Task: estimate the HSE06 result for tetragonal Li3AgO3 (P4_2/mnm).
Answer: computed E_g 2.9 eV

Task: estimate the HSE06 result for monoclinic C14H10N4 (P2_1/c).
Answer: computed E_g 5.1 eV

Q: What does r2SCAN give for CsTlBeF4 (P21/m)?
A: The computed E_g is 4.6 eV.

Q: What does HSE06 give for RbTl3Cl4 (Cmmm)?
A: The computed E_g is 3.4 eV.

Q: What does HSE06 give for orthorhombic Mg5Rh6Sn (Cmmm)?
A: The computed E_g is 0.0 eV.

Task: estimate the r2SCAN result for LiRaB3S6 (Cc).
Answer: computed E_g 3.1 eV

Q: What does GW (G0W0@r2SCAN) give for AgMnO4 (P21/c)?
A: The computed E_g is 1.4 eV.

Task: estimate the HSE06 result for KNiUTe3 (Cmcm).
Answer: computed E_g 1.1 eV

Task: estimate the r2SCAN result for orthorhombic Y2NiAlSi (Imm2).
Answer: computed E_g 0.0 eV

Q: What does HSE06 give for orthorhombic BaLaInO4 (Pca2_1)?
A: The computed E_g is 4.2 eV.

Task: estimate the HSE06 result for B2 NpTe.
Answer: computed E_g 0.0 eV

Q: What does HSE06 give for orthorhombic Rb3AuH4 (Pmmn)?
A: The computed E_g is 2.8 eV.

Q: What does HSE06 give for rhombohedral Ag2Mn3Cl8 (R-3m)?
A: The computed E_g is 4.3 eV.

Task: estimate the HSE06 result for monoclinic CsInI4 (P2_1/c).
Answer: computed E_g 3.1 eV

Q: What does HSE06 give for monoclinic PtO2(O2) (C2/m)?
A: The computed E_g is 3.4 eV.

Task: estimate the HSE06 result for RbTlY2S4 (P-6m2).
Answer: computed E_g 2.8 eV

Q: What does HSE06 give for YScSe2 (R-3m)?
A: The computed E_g is 0.0 eV.

Q: What does r2SCAN give for triclinic BaAgW2O8 (P-1)?
A: The computed E_g is 0.4 eV.

Task: estimate the HSE06 result for tetragonal Sr6Al7O16F (I-42d).
Answer: computed E_g 5.3 eV

Q: What does r2SCAN give for tetragonal Rh2IrZn5 (I4/mmm)?
A: The computed E_g is 0.0 eV.

Q: What does r2SCAN give for tetragonal LaSc5Ru4 (P4/mmm)?
A: The computed E_g is 0.0 eV.

Task: estimate the HSE06 result for trigonal CsLiZrBr6 (P-31c).
Answer: computed E_g 4.1 eV

Task: estimate the r2SCAN result for monoclinic Au3Zn2Sn2 (C2/m).
Answer: computed E_g 0.0 eV

Task: estimate the HSE06 result for HfPd4Au4 (I4/mmm).
Answer: computed E_g 0.0 eV

Task: estimate the HSE06 result for orthorhombic FeRuPt14 (Amm2).
Answer: computed E_g 0.0 eV

Q: What does HSE06 give for trigonal MnSnVF6 (P-31c)?
A: The computed E_g is 2.9 eV.

Q: What does HSE06 give for NaAmPO4 (P3m1)?
A: The computed E_g is 1.7 eV.

Task: estimate the HSE06 result for Cs4Sc6CCl13 (I41/amd).
Answer: computed E_g 0.3 eV

Q: What does r2SCAN give for monoclinic HfTi2Nb (P2_1/m)?
A: The computed E_g is 0.0 eV.

Q: What does HSE06 give for cubic K2NpTiO6 (Fm-3m)?
A: The computed E_g is 3.2 eV.

Q: What does HSE06 give for hexagonal V4ZnC2S (P-6m2)?
A: The computed E_g is 0.0 eV.

Task: estimate the r2SCAN result for trigonal BaPa2O6 (P-3m1).
Answer: computed E_g 3.5 eV